| crystal | space group | method | result |
|---|---|---|---|
| GaCo₈ | I4/mmm, #139 | r²SCAN | log moment slope with log volume 0.41; hydrostatic bulk modulus 197 GPa |
| rocksalt praseodymium monobismuthide | - | r2SCAN+rVV10 | states at the Fermi level per eV per atom of its element (Pr 5d) 0.13; states at the Fermi level per eV per atom of its element (Bi 6s) 0.00; states at the Fermi level per eV per atom of its element (Bi 6p) 0.097 |
| RhMgSr₂O₆ | I4/m, #87 | r2SCAN shifted to the HSE06 gap | refractive index at long wavelengths 2.96; electronic permittivity 8.76; refractive index at 589 nm 2.16; birefringence at long wavelengths 0.053; birefringence at 589 nm 0.592; onset of direct absorption at 1 per μm 1.34 eV |
| Sb3AsS6 | Pmc21 | r2SCAN+rVV10 | elastic constant (C11) 103 GPa; elastic constant (C12) 24.6 GPa; elastic constant (C13) 18.0 GPa; elastic constant (C22) 38.5 GPa; elastic constant (C23) 15.2 GPa; elastic constant (C33) 29.9 GPa |